Calculated properties

Crystal & Space group & Theory & Result \\
\hline
CoNiSi$_{4}$ & P4/mmm & r2SCAN meta-GGA & average vibrational frequency of the cobalt atoms 264 cm^-1; average vibrational frequency of the nickel atoms 239 cm^-1; average vibrational frequency of the silicon atoms 327 cm^-1 \\
BaCaFeF$_{7}$ & P2/c & r2SCAN+U & average vibrational frequency of the barium atoms 91 cm^-1; average vibrational frequency of the calcium atoms 227 cm^-1; average vibrational frequency of the iron atoms 286 cm^-1; average vibrational frequency of the fluorine atoms 272 cm^-1 \\
Li$_{2}$B$_{2}$S$_{5}$ & Cmcm & r2SCAN meta-GGA & average vibrational frequency of the lithium atoms 261 cm^-1; average vibrational frequency of the boron atoms 650 cm^-1; average vibrational frequency of the sulfur atoms 259 cm^-1 \\
Ca$_{2}$BN$_{2}$Cl & Pnma & r2SCAN meta-GGA & average vibrational frequency of the calcium atoms 205 cm^-1; average vibrational frequency of the boron atoms 773 cm^-1; average vibrational frequency of the nitrogen atoms 525 cm^-1; average vibrational frequency of the chlorine atoms 157 cm^-1 \\
ErCuS$_{2}$ & Pnma & r2SCAN meta-GGA & average vibrational frequency of the erbium atoms 104 cm^-1; average vibrational frequency of the copper atoms 103 cm^-1; average vibrational frequency of the sulfur atoms 251 cm^-1 \\
CsCl-type YZn & - & r2SCAN meta-GGA & average vibrational frequency of the yttrium atoms 119 cm^-1; average vibrational frequency of the zinc atoms 108 cm^-1 \\
Mo$_{9}$Se$_{11}$ & P6$_{3}$/m & r2SCAN meta-GGA & average vibrational frequency of the molybdenum atoms 190 cm^-1; average vibrational frequency of the selenium atoms 154 cm^-1 \\
ordered Mg$_{0.25}$Cd$_{0.75}$S & P-43m & r2SCAN+rVV10 & average vibrational frequency of the magnesium atoms 259 cm^-1; average vibrational frequency of the cadmium atoms 100 cm^-1; average vibrational frequency of the sulfur atoms 249 cm^-1 \\
AgFeV$_{2}$O$_{7}$ & P-1 & r2SCAN+U & average vibrational frequency of the silver atoms 82 cm^-1; average vibrational frequency of the iron atoms 231 cm^-1; average vibrational frequency of the vanadium atoms 410 cm^-1; average vibrational frequency of the oxygen atoms 415 cm^-1 \\
Er$_{2}$Y$_{5}$Pd$_{2}$Te$_{2}$ & Imm2 & r2SCAN meta-GGA & average vibrational frequency of the erbium atoms 85 cm^-1; average vibrational frequency of the yttrium atoms 119 cm^-1; average vibrational frequency of the palladium atoms 93 cm^-1; average vibrational frequency of the tellurium atoms 107 cm^-1 \\
AlCrSe$_{3}$ & Pnma & r2SCAN meta-GGA & average vibrational frequency of the aluminum atoms 317 cm^-1; average vibrational frequency of the chromium atoms 219 cm^-1; average vibrational frequency of the selenium atoms 153 cm^-1 \\
ordered Sr$_{0.5}$Ca$_{0.5}$O & P4/mmm & r2SCAN meta-GGA & average vibrational frequency of the strontium atoms 164 cm^-1; average vibrational frequency of the calcium atoms 198 cm^-1; average vibrational frequency of the oxygen atoms 312 cm^-1 \\
HfGa2 & I41/amd & r2SCAN meta-GGA & average vibrational frequency of the hafnium atoms 122 cm^-1; average vibrational frequency of the gallium atoms 156 cm^-1 \\
Ba$_{2}$CaSi$_{4}$B$_{2}$O$_{14}$ & I-42m & r2SCAN meta-GGA & average vibrational frequency of the barium atoms 95 cm^-1; average vibrational frequency of the calcium atoms 231 cm^-1; average vibrational frequency of the silicon atoms 602 cm^-1; average vibrational frequency of the boron atoms 834 cm^-1; average vibrational frequency of the oxygen atoms 523 cm^-1 \\
LiZrNiGa & F-43m & r2SCAN meta-GGA & average vibrational frequency of the lithium atoms 421 cm^-1; average vibrational frequency of the zirconium atoms 177 cm^-1; average vibrational frequency of the nickel atoms 180 cm^-1; average vibrational frequency of the gallium atoms 166 cm^-1 \\
lithium rhodanide (LiSCN) & Pnma & r2SCAN+rVV10 & average vibrational frequency of the lithium atoms 270 cm^-1; average vibrational frequency of the carbon atoms 757 cm^-1; average vibrational frequency of the nitrogen atoms 545 cm^-1; average vibrational frequency of the sulfur atoms 243 cm^-1 \\
GaZrMoO6 & P42nm & r2SCAN+U & average vibrational frequency of the gallium atoms 214 cm^-1; average vibrational frequency of the zirconium atoms 203 cm^-1; average vibrational frequency of the molybdenum atoms 251 cm^-1; average vibrational frequency of the oxygen atoms 443 cm^-1 \\
CaScIrO$_{6}$ & P-31c & r2SCAN meta-GGA & average vibrational frequency of the calcium atoms 194 cm^-1; average vibrational frequency of the scandium atoms 237 cm^-1; average vibrational frequency of the iridium atoms 194 cm^-1; average vibrational frequency of the oxygen atoms 425 cm^-1 \\
ZnSc2Se4 & Fd-3m & r2SCAN meta-GGA & average vibrational frequency of the zinc atoms 134 cm^-1; average vibrational frequency of the scandium atoms 201 cm^-1; average vibrational frequency of the selenium atoms 144 cm^-1 \\
YCuSe2 & C2/m & r2SCAN meta-GGA & average vibrational frequency of the yttrium atoms 141 cm^-1; average vibrational frequency of the copper atoms 110 cm^-1; average vibrational frequency of the selenium atoms 148 cm^-1 \\
hexagonal Li3P & P63/mmc & r2SCAN meta-GGA & average vibrational frequency of the lithium atoms 332 cm^-1; average vibrational frequency of the phosphorus atoms 223 cm^-1 \\
Fe3Al2Si3O12 & Cc & r2SCAN+U & average vibrational frequency of the iron atoms 168 cm^-1; average vibrational frequency of the aluminum atoms 428 cm^-1; average vibrational frequency of the silicon atoms 589 cm^-1; average vibrational frequency of the oxygen atoms 515 cm^-1 \\
La$_{4}$Ce$_{3}$YN$_{8}$ & R-3m & r2SCAN meta-GGA & average vibrational frequency of the lanthanum atoms 124 cm^-1; average vibrational frequency of the cerium atoms 136 cm^-1; average vibrational frequency of the yttrium atoms 162 cm^-1; average vibrational frequency of the nitrogen atoms 284 cm^-1 \\
MgIr2O6 & P42/mnm & r2SCAN meta-GGA & average vibrational frequency of the magnesium atoms 354 cm^-1; average vibrational frequency of the iridium atoms 203 cm^-1; average vibrational frequency of the oxygen atoms 500 cm^-1 \\